ZnSc26N27 (Fm-3m) by r2SCAN => net magnetic moment μ 0.00 μ_B/atom
TmGeO (#186) by the free ion's multiplets => free-ion μ_eff of the f ion at 300 K 7.6 μ_B
CuBe18BSe20 (P-42m) by HSE06 => net magnetic moment μ 0.00 μ_B/atom
Cu5NiGa2S8 (#44) by r2SCAN => E_f -0.53 eV per atom
Rh2WO6 (#136) by r²SCAN+U, of the electrons alone, at long wavelengths => refractive index 3.231, optical anisotropy Δn 0.196
Ti4In2CN(01-11) surface (#164) by PBEsol => surface energy σ 2.03 J m⁻²
Li3Y2AlN4 (#164) by HSE06 => calculated bandgap 2.56 eV
Lu2Sc4SiS5 (#8) by r²SCAN, from the optical spectrum => intraband plasma frequency 4.66 eV
ScTiRuRh (#216) by r2SCAN => mass density 8.01 g/cm3, decomposition energy (negative if stable) 103 meV atom⁻¹, cohesive energy per atom 5.95 eV per atom, density of states at the Fermi level 0.27 per eV per atom
BaCdSiS4 (Ama2) by r2SCAN => electronic dielectric constant 4.58
AgCu3O2 (I4132), temperature: 600, bands: hse06, carriers: holes, doping: 19 by phonons at Γ and the response to a field (r²SCAN+U) => static relative permittivity supplied to AMSET 7.6, effective polar optical phonon energy 31 meV
Rb3TlRe4Te10 (#146) by r²SCAN+rVV10 => decomposition energy (negative if stable) 23 meV atom⁻¹
Pt3Te22 (#8), wavelength: 633, thickness: 10 by r2SCAN => minimum principal-axis plasma energy ħω_p,min 2.28 eV, principal plasma energy ratio ħω_p,mid/ħω_p,max 0.95, optical reflectivity at a wavelength of 633 nm 76 %, −ε′/ε″ (633 nm) 1.23, CIE L* 89, CIELAB red–green component 0.00
ScCuBe4 (#65) by PBEsol => shear modulus G 88 GPa, Young's modulus E 211 GPa
TlMg4V3O12 (#122), temperature: 300 by Boltzmann equation in PET-MAD, on a structure that the potential relaxed and DFT didn't => off-diagonal share of the lattice thermal conductivity at 300 K in an MLIP-based BTE calculation 37.09 %, τ_4ph⁻¹/τ_tot⁻¹ for heat-carrying phonons at T = 300 K (machine-learned potential, Boltzmann equation) 3.9 %, phonon mean free path at 50% cumulative lattice thermal conductivity at 300 K (BTE, machine-learning potential) 26.6 nm, a-axis lattice thermal conductivity at 300 K (BTE, machine-learned potential) 2.11 W/mK, κL along b at 300 K (BTE, MLIP) 2.11 W/mK, κL along c at 300 K (MLIP-BTE) 1.57 W/mK
Cs2InAlO4 (#82) by HSE06 => calculated bandgap 4.54 eV